Computed values

crystal  symmetry  functional  calculated energy gap [eV]
Ru2Ag3As5  I4/mmm  r2SCAN+rVV10  0.00
Sr3ScInSb4  Pmn21  DFT (r2SCAN)  0.84
K2LiRhH6  Fm-3m  hybrid DFT (HSE06)  3.89
Cs8CrO5(N3)3F  P1  hybrid DFT (HSE06)  1.81
Rb3Fe2GaO6  P21  hybrid DFT (HSE06)  4.43
Fe2AlSn  Fm-3m  DFT (r2SCAN)  0.00
SrCuAs  P63/mmc  r2SCAN+U  0.39
Fe2AlSb  P4/mmm  r2SCAN+rVV10  0.00
MnGe2O6  P42/mnm  hybrid DFT (HSE06)  3.00
Cs2CdGe4  F-43m  r2SCANh  1.57
SrTcO3  I4/mcm  hybrid DFT (HSE06)  2.52
Na5LiB6O12  P1  hybrid DFT (HSE06)  8.38
Y6ZnGe2S14  P3  GW (G₀W₀@r2SCAN)  3.47
HgZnF4  Cmc21  DD-r2SCANH with spin-orbit coupling  5.66
BiMoO3  R3c  hybrid DFT (HSE06)  1.11
CaZr(BO3)2  R-3  hybrid DFT (HSE06)  6.29